Calculated properties

| formula | system | theory | remark | XPS chemical shift ΔEb of the Ga 2p level relative to its mean in the defect-free film [eV] |
|---|---|---|---|---|
| melt-quenched amorphous InGaZnO4 (quench rate 3 K/ps) | Ga atom (with a share of the trapped electrons; neighbours O at 1.86, 1.92 and 1.99 Å; nearest metal In at 2.73 Å; 1.74 Å from the defect) at an O vacancy holding one H (charge -1; as H on metal; the missing O was bonded to 2 In and 1 Ga; nearest metals Ga at 1.7 Å, In at 1.8 Å, In at 2.2 Å, Ga at 3.3 Å and Zn at 3.5 Å) | LAK ΔSCF on r2SCAN geometries | not checked against measurements; a learned potential made the glass; it may ionize in a larger cell; metals trap two of the electrons, and in HSE06 such forms are almost never as stable as charge +1; without the cell's charged background, about 0.2 eV higher per unit of positive charge | -0.86 |